KCrS2 [R3m], neutral O_i, calculated in a cell of 28 atoms by r²SCAN-L => total magnetic moment per cell 21 μB, maximum spin magnetic moment on a single atom 2.972 μB
ZrP2O6F2, neutral V_F in a sheet, calculated in a cell of 33 atoms by r2SCAN => total magnetic moment per cell 1 μB, maximum spin magnetic moment on a single atom 0.148 μB
MnCr2Se4 [P-1], neutral Se interstitial, 28-atom cell by LDA (remark: doubtful) => total magnetic moment per cell 0.494 μB, maximum spin magnetic moment on a single atom 4.114 μB
CaGa4O7 [C2/c], Cu_Ga (site 2 of 2), site fraction 1/8 by r2SCAN => total magnetic moment per cell 2 μB, maximum spin magnetic moment on a single atom 0.975 μB